First-principles data

Q: What does DFT (r2SCAN) give for gallium-site lead (next to 6 Ga and 6 V) in C$_{2}$Ga$_{2}$MnV$_{3}$ [#156] (12.5% Pb-doped)?
A: The DOS within ~0.4 eV of E$_{F}$ is 0.496 states/eV per atom, the spin polarisation near the Fermi level is -13.63 %, the total magnetic moment per cell is 10.02 Bohr magnetons and the max. atomic spin moment m$_{s}$ is 2.576 Bohr magnetons.

Task: estimate the PET-OMat-S (machine-learned potential) result for Fe substituting for Ta in a sheet of HfTaS3Se (1 in 6).
Answer: energy of substitution 1.91 eV

Task: estimate the MACE-MPA-0+D3(BJ) (machine-learned potential) result for oxygen-site sulfur in FHHgO [#19] (substituted fraction x = 1/8).
Answer: energy of substitution 1.34 eV

Task: estimate the HISS result for a (11$\bar{2}$0)-oriented BeS$_{5}$Zn$_{4}$ surface [#160] (7.4 Å thick layer).
Answer: valence band maximum below the vacuum level 7.25 eV